Computed values

Calculations on Al₄Ga₂InP₇ in Imm2 with PET-OMAD-S (machine-learned potential) yield a lowest optical phonon at the zone centre (negative if imaginary) of 51.91 cm⁻¹. With HSE06, we obtain for Sn₄Rh₅CoZr₄ in Pm a net moment of 0.14 μB/atom.